compound & space group & system & functional & remark & result & measured \\
\hline
RbBaSrO6Cl & R3m & - & PBEsol & - & formation energy -1.2 eV per atom & - \\
GeSn2Se6 & C2/m & - & rVV10 & - & shear modulus (Hill average) 13.97 GPa; Young's modulus (Hill average) 37.02 GPa; Poisson's ratio (Hill average) 0.325 & - \\
InGa6As5Sb2 & Imm2 & - & PBEsol & - & elastic Debye temperature 283.9 K & - \\
V2NbSb & Ama2 & - & PBEsol & - & formation energy -0.2 eV per atom & - \\
SrMgCu2Si2 & P-3m1 & - & PBEsol & - & resistivity times mean free path, ρλ (in the basal plane) 13.32 10⁻¹⁶ Ω m²; resistivity times mean free path, ρλ (along c) 17.39 10⁻¹⁶ Ω m²; Poisson's ratio (Hill average) 0.221; longitudinal speed of sound in a polycrystal 5.682 km/s; transverse speed of sound in a polycrystal 3.400 km/s; elastic Debye temperature 428.7 K & - \\
RbLi2H3 & I4/mmm & - & r2SCAN+D3(BJ) & - & highest zone-centre vibration of the computed cell 1048 cm⁻¹ & - \\
Zn2TeSe & Cm & +0.8% biaxial strain in the (001) plane & PBEsol & - & energy relative to the unstrained cell 0.408 meV/atom; mean in-plane stress, positive in tension 0.271 GPa & - \\
Pb2In2O5 & P4/mmm & - & SCAN+rVV10 & - & hole mass (harmonic mean over directions) 0.917 m_e & - \\
K2AlGaTe4 & I-42m & - & BEEF-vdW & - & elastic constant C13 8.03 GPa; elastic constant C33 56.70 GPa; elastic constant C44 10.72 GPa; Poisson's ratio (Hill average) 0.244; longitudinal speed of sound in a polycrystal 2.887 km/s; transverse speed of sound in a polycrystal 1.679 km/s & - \\
Hf3TiRh2 & P4mm & -1.5% biaxial strain in the (001) plane & SCAN & - & density of states within about 0.2 eV of the Fermi level 0.557 states/eV per atom; energy relative to the unstrained cell 5.080 meV/atom; mean in-plane stress, positive in tension -3.465 GPa & - \\
CsMg2GaSe4 & I-42m & - & HSE06 & - & formation energy -1.1 eV per atom & - \\
β-tin & - & +1% uniaxial strain along [100] & r2SCAN+rVV10 & - & calculated band gap 0.0 eV & unstrained Sn (I41/amd): band gap 0 eV (a metal, no gap) \\
CaAl2Te4 & P4/nbm & +1% biaxial strain in the (001) plane, other dimensions held & r2SCAN & - & lowest optical phonon at the zone centre (negative if imaginary) 40.06 cm⁻¹; mean electronic relative permittivity 6.828; long-wavelength refractive index (mean over directions) 2.613 & - \\
cadmium(II) oxide & P63/m & - & PBEsol & - & formation energy -0.9 eV per atom & CdO (fcc, Fm-3m): formation enthalpy -258.2 kJ/mol (298 K) \\
SrAs2O6 & C2/m & - & r2SCAN+D3(BJ)-ATM & - & static dielectric constant 22 & - \\
B2NP & R3m & - & PBEsol & doubtful: the gap is so narrow that the bands may be crossed or inverted & calculated band gap 0.0 eV & - \\
CsMgZn3As3 & Pmm2 & - & PET-OMAD-S (machine-learned potential) & - & bulk modulus 37 GPa & - \\
CdVPd2 & P4/mmm & - & HSE06 & - & formation energy -0.3 eV per atom & - \\
NaLa2C3O9F & P-6m2 & - & r2SCAN & - & static dielectric constant 10 & - \\
KNa2Au3BiSb & R3m & - & SOGGA & - & bulk modulus 31 GPa & - \\
MgHgZn2Se4 & P-4m2 & -3% biaxial strain in the (001) plane & HSE06 & without LO-TO splitting & highest zone-center phonon frequency 335 cm⁻¹ & - \\
WV3C4 & P-6m2 & on the lattice of WMo3C4 & PBEsol & - & calculated band gap 0.0 eV & - \\
Li2AlO2F & P-3m1 & - & PBEsol & - & static dielectric constant 10 & - \\
BaLaSc2O6 & Fm-3m & - & HSE06 & - & calculated band gap 0.0 eV & - \\